DFT results

Crystal  Symmetry  Case  Theory  Result
MnAuZn2  Fm-3m  197Au Mössbauer spectrum  DFT (r2SCAN)  quadrupole splitting (Au) 0.00 mm/s
BiGaO3  R-3  -  hybrid DFT (HSE06)  calculated band gap 4.2 eV
NaCeMnS3  Pnma  -  DFT (r2SCAN)  formation energy -1.7 eV/atom
Sc3InAl2  P4/mmm  -  DFT (r2SCAN)  plasma frequency 3.12 eV; rms Fermi velocity 3.91 ×10⁵ m/s; resistivity times mean free path 22.3 ×10⁻¹⁶ Ω m²; lowest plasma frequency 1.66 eV; highest plasma frequency 3.64 eV; resistivity times mean free path along best axis 17.0 ×10⁻¹⁶ Ω m²